Q: What does hybrid DFT (HSE06) give for Rb2TeBr2Cl2I2 in C2/m, #12 (-4.5% uniaxial strain along [010], other dimensions held)?
A: The computed band gap is 2.4 eV.

Task: estimate the r2SCAN0 result for RbMgBiCl6 in P312 (at 3 GPa).
Answer: computed band gap 5.9 eV

Q: What does DFT (LDA) give for C5H5N3S in P-1, #2 (remark: doubtful)?
A: The electron effective mass is 2.12 m_e.

Task: estimate the PBEsol+SOC result for NiPdBa2Sb2 in P-6m2, #187.
Answer: density of states within about 0.2 eV of the Fermi level 0.898 states/eV per atom, largest spin moment on one atom 0.187 μB and largest orbital moment on one atom, in size 0.026 μB